Computed values

rev-vdW-DF2//r²SCAN+rVV10 run on clean W(110), reaction HfCl4 → HfCl3* + Cl* at a full inhibitor layer of butylamine (bound by BuNH2 → C4H10N* + ½ H2; 6.1 per nm²), less one molecule per cell,, cell footprint 1.48 nm² (remark: not checked against measurements; from a constrained structure, not a true saddle; the inhibitors move aside, over an unknown barrier; the top may be a constrained point on the way into the layer) finished: transition-state energy relative to the separated reactants = 1.83 eV, inhibitor-induced shift in transition-state energy (inhibited minus uninhibited surface, each at its best site) = 4.45 eV
rev-vdW-DF2 on r²SCAN+rVV10 geometries run on Ir single atom + 2 V_S (adjacent, both top layer) in free-standing 1H-MoS2 monolayer (remark: not checked against measurements; the highest hop lies on one face, not in the crossing) finished: E_b(top→bottom) through the sheet, referenced to the landing site = 3.44 eV, out-of-plane diffusion barrier across the sheet from the bottom side, from the landing site = 1.34 eV